Calculations on the reaction CC(O)O* → CO2* + C* on Ir(111) with optB88-vdW//rev-vdW-DF2 (remark: the same calculation in rev-vdW-DF2 missed its lab check) yield an activation barrier relative to the adsorbed reactant of 0.51 eV. With LAK, we obtain for cubic Laves phase ZrMo2 (geometry optimized at the r²SCAN level) an average Fermi velocity of 6.46 ×10⁵ m/s. Calculations on the reaction Ru(tmm)(CO)3 → Ru(tmm)(CO)2* + CO* (Ru(tmm)(CO)3 = tricarbonyl(trimethylenemethane)ruthenium) at a full inhibitor layer of butanethiol (bound by BuSH → C4H9S* + ½ H2; 6.1 per nm²), less one molecule per cell, on bare Co(0001) surface (1.47 nm² of surface per supercell) with optB88-vdW//r2SCAN+rVV10 (remark: not checked against measurements; a spectator ligand has slipped on or left its metal) yield a final-state energy with products adsorbed, relative to reactants at infinite separation of 0.51 eV. Calculations on the reaction Ru(chd)* + O* → Ru(cyclo[CH2CHCHCHCHCH])* + OH* on Ru(0001) (chd: 1,3-cyclohexadiene) with RPBE//rev-vdW-DF2 (remark: this method puts whole depositions too far uphill) yield an energy of reaction with all species adsorbed separately of 0.93 eV.